Calculated properties

Task: estimate the PET-OMat-S (machine-learned potential) result for NbSTe [F-43m] (remark: doubtful: the cell is unstable against strain in DFT).
Answer: vL (polycrystal) 3.553 km/s, vt (polycrystal) 1.650 km/s and Debye temperature from elastic wave velocities 189.5 K

Q: What does SevenNet-0 (machine-learned potential) give for InLi7O4 [C2/m]?
A: The lowest q = 0 optical phonon frequency ν_opt (minus sign if imaginary) is -155.0 cm^-1.

Task: estimate the GGA-PBE result for NiAl3 [C2/m].
Answer: electronic density of states near the Fermi level (within about 0.2 eV) 0.463 states/eV per atom

Q: What does MACE-MPA-0 (machine-learned potential) give for Ge2N2O [Cmc21]?
A: The arithmetic mean of the Voigt and Reuss shear moduli is 50.53 GPa and the Young's modulus (Voigt–Reuss–Hill average) is 125.6 GPa.

Q: What does PET-OMAD-S (machine-learned potential) give for K2AgGaCl6 [Fm-3m] (-1.5% biaxial strain in the (111) plane, other dimensions held)?
A: The elastic strain energy is 2.765 meV/atom and the avg. in-plane stress (+ = tension) is -1.231 GPa.

Q: What does SevenNet-0 (machine-learned potential) give for HfSnO4 [R-3m]?
A: The ΔHf is -2.5 eV/atom.

Task: estimate the GFN1-xTB (tight binding) result for B6N5P [Cm] (remark: without LO-TO splitting).
Answer: maximum zone-center phonon frequency (no LO-TO splitting) 1093 cm^-1

Q: What does GGA-PBEsol give for scheelite-type potassium perruthenate (+4.5% biaxial strain in the (110) plane)?
A: The net magnetization is 0.2 μB per atom.

Q: What does LDA give for Ga3PAs2 [P3m1]?
A: The hole effective mass (harmonic mean over directions) is 0.129 m_0.

Q: What does GGA-PBE give for ordered Hg0.25Zn0.75S0.875Se0.125 [P3m1]?
A: The a-axis lattice constant is 3.953 Å, the c is 26.16 Å, the calculated density is 5.145 g/cm³, the mean nearest-neighbour (NN) spacing is 2.388 Å, the distance from sulfur to the closest atom in its first coordination shell is 2.344 Å and the distance from sulfur to the furthest atom in its first coordination sphere is 2.554 Å.

In the lab, unstrained Fe0.625Ni0.375 (alloy) shows a saturation moment per atom of 1.914 μB (2 K, mean moment, mainly fcc).
Q: What does GGA-PBEsol give for Fe5Ni3 [C2] (-4.5% uniaxial strain along [010])?
A: The net magnetization is 1.8 μB per atom.

Task: estimate the LDA result for In3Te2S [P-3m1] (remark: doubtful: it includes the strain energy of another functional's geometry).
Answer: ΔHf -0.4 eV/atom